## amorphous In-Ga-Zn oxide (In:Ga:Zn = 2:3:1), O atom (bonded to 1 In, 1 Ga and 1 Zn; 3.06 Å from the defect) at an O vacancy (charge 0; the missing O was bonded to 2 In, 1 Ga and 1 Zn; nearest metals In at 1.9 Å, Ga at 2.2 Å, Zn at 2.4 Å, In at 2.8 Å and Ga at 3.5 Å)
DFT-r2SCAN results
remark: such values missed their lab check; a learned potential made the glass
quadrupole coupling C_Q of ¹⁷O: 4.46 MHz
field-gradient asymmetry η: 0.27

## silicon-I, Cl interstitial, charge 0, spin 1/2, about C2 symmetry, nucleus: Si with 4 Si at 2.35 to 2.36 Å, 3.25 Å from the atom with the most spin, mean of 2 alike
DFT-HSE06 results
remark: the cell is far too small for this state; sensitive to the k-mesh
net spin on the atom (in its Voronoi cell): 0.012 electrons
net s spin on the atom (in its PAW sphere): 0.002 electrons
net d spin on the atom (in its PAW sphere): 0.001 electrons

## unmodified RuAl (110) surface, ordered monolayer of the sulfonic acid C8H18O3S (R-SO3H → RSO3* + ½ H2, R = octyl), 3.99 molecules per nm², 1 per cell
rev-vdW-DF2 results
remark: this kind of calculation missed its lab check; r2SCAN+rVV10's magnetism here may be an artefact; such changes were mostly too negative
change in work function on coating: -0.67 eV

## iodine transfer from cyclo[C(CH$_{2}$CH$_{3}$)(SiI$_{3}$)CHCHCHCH]* to the Ni/Si-terminated NiSi(010) surface (axes b < a < c), giving cyclo[C(CH$_{2}$CH$_{3}$)(SiI$_{2}$)CHCHCHCH]* + I*
rev-vdW-DF2 results
remark: this method missed its lab check; the surface itself rearranges; further bonds break past the saddle
activation barrier from the adsorbed reactant: 0.49 eV
energy of the transition state relative to the gas-phase reactant: -1.68 eV

## the gas-phase dissociative electron attachment e⁻ + Sc(NEtMe)2(OH) → Sc(NEtMe)2⁻ + OH
ωB97M-V//ωB97X-D3(BJ) results
remark: not checked against measurements
thermochemical threshold energy at 0 K: 4.99 eV

## α-cristobalite SiO$_{2}$(101) slab terminated by 2.4 Me3SiO and 2.4 OH groups per nm² of surface, surface Si atom (bonded to O and 2 C, and to S of the adsorbate; 1.4 Å below the adsorbate-free surface's top heavy atom) beside reacted atomic S (turned into CH3S (with CH3 from the slab, on Si)), coverage 0.61 per nm²
HSE06 ΔSCF on r2SCAN+rVV10 geometries results
remark: its lab check passed, but had no case like this; one of several forms of this termination; other products may be lower
core-level Si 2p3/2 binding energy (from the vacuum level of the adsorbate-free surface, calibrated to one measured line): 106.04 eV
core-level Si 2p3/2 binding-energy shift (relative to the substrate's own line): -1.83 eV

## amorphous In-Ga-O with In:Ga = 1:1, In atom (neighbours O at 2.09, 2.14, 2.19, 2.26, 2.34 and 2.52 Å; nearest metal In at 3.13 Å; 2.22 Å from the defect) at an O vacancy (charge +2; the missing O was bonded to 4 In; nearest metals In at 2.1 Å, In at 2.2 Å, In at 2.2 Å, In at 2.2 Å and Ga at 3.4 Å)
r2SCAN ΔSCF results
remark: not checked against measurements; a learned potential made the glass; without the cell's charged background, about 0.2 eV higher per unit of positive charge
core-level In 3d binding-energy shift (relative to its element's mean in the defect-free film): 0.41 eV

## α-aluminum oxide in R$\bar{3}$c, Ir interstitial, charge +3, atom: O with 3 Al at 1.85 to 2.10 Å and 1 Ir at 1.98 Å, 2.0 Å from the defect
HSE06 ΔSCF on r2SCAN geometries results
remark: such values missed their lab check; metastable, as the same atoms form a lower defect
core-level O 1s binding-energy shift (relative to the perfect crystal): 1.49 eV

## reaction Rh(MeCp)* → Rh(cyclo[C(CH2)CHCHCHCH])* + H* on Rh(100)
rev-vdW-DF2 results
remark: the barrier may be too low, as DFT didn't follow the whole path
C-H distance in the transition state (breaking bond): 1.50 Å
magnitude of the transition state's imaginary frequency (rigid slab): 931 cm-1
net Bader charge on the adsorbate in the transition state: -0.17 e
zero-point correction to the forward barrier: -0.14 eV

## zinc-blende ZnSe, C-for-Zn substitution, neutral, 1e20 defects/cm³
PBEsol (partly with r2SCAN force constants) + T-matrix and Boltzmann transport results
remark: the same calculation in r2SCAN missed its lab check; from a small supercell, whose images affect the defect strongly
lattice thermal conductivity at 300 K (with only the defect's mass change): 16.7 W/(m K)
lattice thermal conductivity at 300 K (with only the defect's force-constant change): 11.0 W/(m K)

## am-In$_{2}$O$_{3}$, O atom (neighbours In at 2.10 Å (which has 5 O), In at 2.16 Å (6 O), In at 2.19 Å (6 O)), defect-free, quenched sample 2, rearranged to a lower form, 1 eV broadening, energy scale calibrated to ZnO's measured peak
LAK with a full core hole on r2SCAN geometries results
remark: not checked against measurements; a learned potential made the glass
peak cross-section of the O K-edge absorption (1st of 2 peaks): 0.71 Mb
peak cross-section of the O K-edge absorption (2nd of 2 peaks): 0.88 Mb

## β-Si$_{3}$N$_{4}$(10$\bar{1}$0) with 4.5 NH$_{2}$/nm² and 4.5 NH/nm², band of the antisymmetric C-H stretch of CH3 bonded to N (the highest in wavenumber of 3 such; 5 modes per cell) at the reacting site after the step N-H* + Hf(NMe2)4 → N-Hf(NMe2)3* + HNMe2, 1.3 nm² cell
rev-vdW-DF2 results
remark: not checked against measurements; the product may have lower forms
infrared intensity (per cell, field normal to the surface): 19 km/mol

## tetragonal germania, Os-for-Ge substitution, charge +2, atom: Ge with 6 O at 1.83 to 1.98 Å, 3.5 Å from the defect
r2SCAN ΔSCF results
remark: such values missed their lab check
core-level Ge 2p binding-energy shift (relative to the perfect crystal): 0.67 eV
initial-state part of the Ge 2p shift (relative to the perfect crystal): 0.73 eV
final-state (screening) part of the Ge 2p shift (relative to the perfect crystal): -0.06 eV

## m-zirconium dioxide, Au-for-Zr substitution, charge 0, spin 1/2, about C1 symmetry
r2SCAN on HSE06 geometries results
remark: this charge is never the stable one
net spin on all the Au atoms: 0.01 electrons
net spin on all the O atoms: 1.02 electrons
net spin on all the Zr atoms: -0.03 electrons

## amorphous Ta2O5 with 4.7 OH per nm², surface O atom (bonded to Ta; accepting an H bond from N; 0.4 Å below the adsorbate-free surface's top heavy atom) beside reacted SiMe3(NMe2) (turned into C5H16NSi (with H from the slab, with no bond to the surface)), coverage 0.79 per nm²
r2SCAN on r2SCAN+rVV10 geometries results
remark: one small patch, and a learned potential made the glass; the surface is metastable, as it has a lower form; other products may be lower
Bader charge of O (ground state): -1.08 e
Bader charge of O (with the core hole, counting its charge): -0.65 e

## P-4m2 phase of GaAlAs$_{2}$ with selenium substituted for 3.12% of its arsenic atoms (6.8×10²⁰ dopants per cm³), ordered alloy, periodic array of neutral dopants, at the undoped r2SCAN lattice, no spin-orbit coupling
DFT-r2SCAN results
remark: not checked against measurements
dopant scattering potential for electrons (rms matrix element times cell volume, between states 1.11 Å⁻¹ apart and 0.00 eV from the band edge): 63 eV Å³

## HfZrO4 in Pc, Sc on Hf's site next to Ta on Hf's site, polar orthorhombic phase, Hf and Zr in alternate (001) planes, charge 0
DFT-r2SCAN results
Bader charge of O (one atom 3.4 Å from the defect's centre): -1.32 e
Bader charge of O (one atom 3.5 Å from the defect's centre): -1.32 e
Bader charge of O (one atom 3.6 Å from the defect's centre): -1.27 e
Bader charge of O (one atom 3.8 Å from the defect's centre): -1.32 e
Bader charge of O (one atom 4.9 Å from the defect's centre): -1.32 e

## CHCHCCHC* fragmentation step giving CHCCHC* + CH* on an Ir(100) slab
optB88-vdW//rev-vdW-DF2 results
remark: not checked against measurements
reaction energy (each species adsorbed separately): -0.26 eV

## amorphous Ga-Zn-O with Ga:Zn = 5:1, Ga atom (with a share of the trapped electrons; neighbours O at 1.84, 1.92 and 1.95 Å; nearest metal Ga at 2.47 Å; 1.65 Å from the defect) at an O vacancy with one H 2.8 Å away (charge -1; as H on metal; the missing O was bonded to 3 Ga; the metals nearest to the vacant site are Ga at 1.5 Å, Ga at 1.6 Å, Ga at 2.3 Å, Ga at 2.9 Å and Ga at 3.1 Å)
DFT-r2SCAN results
remark: such values missed their lab check; a learned potential made the glass; metals trap two of the electrons
quadrupole coupling C_Q of ⁷¹Ga: -26.2 MHz
field-gradient asymmetry η: 0.40

## free-standing (101) slab of tetragonal (P42/nmc) ZrO$_{2}$ with 6 cation layers, indexed on a 3.6 × 3.6 × 5.2 Å cell, bare, doped with 2 Sm for Zr and 1 O vacancy per 45 Å² cell, dopants in the middle layers
one-shot HSE06 on r2SCAN+rVV10 orbitals and geometries results
remark: not checked against measurements; the doped film is only metastable; the k-mesh can miss a band edge; 4f levels left out
ionisation energy (face with the higher vacuum level): 7.90 eV
ionisation energy (face with the lower vacuum level): 7.85 eV
electron affinity (face with the higher vacuum level): 2.47 eV
electron affinity (face with the lower vacuum level): 2.42 eV
theoretical band gap (counting any surface states): 5.43 eV

## a-HfO$_{2}$ with F coverage of 6.7 nm⁻², O atom (bonded to C) of intact adsorbed CO2, coverage 0.84 per nm²
HSE06 ΔSCF on r2SCAN+rVV10 geometries results
remark: not checked against measurements; one small patch, and a learned potential made the glass; the surface is metastable, as it has a lower form; a bond of the surface opens; less sure, as electrons probably drifted into a level that the hole pulls down
core-level O 1s binding-energy shift (relative to O bonded to C in gaseous CO2): -0.07 eV

## rock salt GaN with Be on 4.17% of the cation sites and Si on 4.17% of the cation sites, stress-free, one quasi-random Ga44Be2Si2N48 cell
DFT (LDA) results
remark: not checked against measurements
lattice constant a: 4.168 Å

## atomic H adsorbed on Al-terminated γ-TiAl(110) precovered with 3.7 CH3CH(CH3)O per nm², 1.37 nm² cell
optB88-vdW//rev-vdW-DF2 results
remark: the same calculation in rev-vdW-DF2 missed its lab check on clean surfaces; the search may have missed a lower arrangement of the layer
formation energy (against H2(g)): -0.73 eV
change in adsorption energy from the clean surface (positive if weaker): -0.18 eV

## ordered GeSe$_{0.25}$S$_{0.75}$ in P$\bar{1}$, Gd-for-Ge substitution, an ordered alloy, on the 2i site with 3 S neighbours at a mean 2.44 Å
r2SCAN+rVV10 results
distance from the Gd atom to its nearest neighbour, S (charge +1): 2.77 Å
displacement of the Gd atom from the lattice site (charge +1): 0.51 Å

## 2H-WSe2 in P63/mmc, P on Se's site, 2H polytype, at the measured lattice, charge -1, C3v symmetry, local vibrational mode: the 2nd highest of 2, 2-fold degenerate
DFT-r2SCAN results
share of the mode's kinetic energy (on the defect's P): 0.88
share of the mode's kinetic energy (on a W 2.43 Å from the defect's P, the highest in share of 3 such): 0.04
share of the mode's kinetic energy (on a W 2.43 Å from the defect's P, the 2nd highest in share of 3 such): 0.03
share of the mode's kinetic energy (on a W 2.43 Å from the defect's P, the 3rd highest in share of 3 such): 0.03

## cassiterite (tin dioxide), Mo-for-Sn substitution, in its lowest form at each charge
DD-r2SCAN results
remark: not checked against measurements
relaxation volume (charge 0): -1.3 Å³

## zirconium nitride in Fm$\bar{3}$m, Be diffusing by the vacancy mechanism, on Zr's site, paired with a vacancy of Zr
PBEsol on r2SCAN geometries results
remark: not checked against measurements
solute-vacancy binding energy (positive if they attract): 0.28 eV

## amorphous InGaZnO_x (In/Ga/Zn molar ratio 1/1/4), O atom (bonded to 2 In and 2 Zn; 2.02 Å from the defect) at interstitial H (charge +1; as a hydroxyl; nearest metals Zn at 2.4 Å, Zn at 2.5 Å, Zn at 2.5 Å, Zn at 2.7 Å and In at 3.2 Å)
LAK on r2SCAN geometries results
remark: such values missed their lab check; a learned potential made the glass
quadrupole coupling C_Q of ¹⁷O: 2.68 MHz

## boundary diffusion of W along the Σ13 (431)[$\bar{1}$11] symmetric tilt GB in body-centered cubic Mo
RPBE results
remark: the same calculation in r2SCAN missed its lab check
migration barrier of the pair of substitutional W and a vacancy on Mo sites (along [-111]): 1.07 eV
migration barrier of the pair of substitutional W and a vacancy on Mo sites (along [2-57]): 1.07 eV
migration barrier of the W interstitial or interstitialcy (along [-111]): 1.25 eV
migration barrier of the W interstitial or interstitialcy (along [2-57]): 1.25 eV

## beta-gallium(III) oxide, K-for-Ga substitution, charge +2, spin 2, on the Ga site with 4 O at a mean 1.84 Å, about C1 symmetry, nucleus: O with 2 Ga at 1.87 to 1.96 Å and 1 K at 2.36 Å, 3.69 Å from the atom with the most spin
r2SCAN on HSE06 geometries results
remark: a lower, rearranged state exists; the ground state is unsure
quadrupole coupling eQVzz/h of ¹⁷O: -11.4 MHz
net spin on the atom (in its Voronoi cell): 0.737 electrons

## Pt(CH$_{2}$CHCH$_{2}$)$_{2}$* + O* → Pt(CH$_{2}$CHCH$_{2}$)(CH$_{2}$CCH$_{2}$)* + OH* on Pt(111)
rev-vdW-DF2 results
remark: this method puts whole depositions too far uphill
reaction energy (each species adsorbed separately): 0.04 eV

## gaseous GeCl3(acac), name: (acetylacetonato)trichlorogermane
G0W0@ωB97X-D3(BJ)//ωB97X-D3(BJ) results
binding energy of occupied level 19 (counted from the highest, with levels of like energy grouped): 17.9 eV